DFT results

delafossite copper scandium oxide (space group R-3m), magnesium on the copper site, in the growth regime where the defect forms most readily by r²SCAN with HSE06 band edges -> formation energy at the VBM for charge state +1 1.01 eV, formation energy at the VBM for charge state 0 3.59 eV, formation energy at the VBM for charge state -1 6.41 eV
Zn2SeS (space group P-4m2), Ce on Zn's site, in the growth that favours it most by r²SCAN with HSE06 band edges -> formation energy at the VBM for charge state +2 0.24 eV, formation energy at the VBM for charge state +1 0.25 eV, formation energy at the VBM for charge state 0 2.83 eV, formation energy at the VBM for charge state -1 5.75 eV